When Zn at a Σ17(530)[001] STGB of bcc Mo (0.87 nm² per solute atom) is calculated with r2SCAN (remark: only its sign was checked against measurements), the Rice-Wang change in work of separation per solute atom, solute at its most stable site on either fracture surface (negative if embrittling) is -1.23 eV and the ΔW_sep per unit area with the solute on its preferred fracture surface, at the most stable site is -0.23 J/m². We ran RPBE on Cl at the coincidence interface of Rh(111) with β-Si3N4(0001) (one solute atom per 1.56 nm², matched at 25:3 surface cells, rotated by 30°, Si3N4 strained by 2% and 2%) (remark: the same calculation in r2SCAN missed its lab check; an idealized interface, with no sites tried inside the Si3N4) and found that its solute-induced change in the work of separation per solute atom in the Rice-Wang model, solute on the Rh side after fracture (negative = embrittling) is -2.64 eV.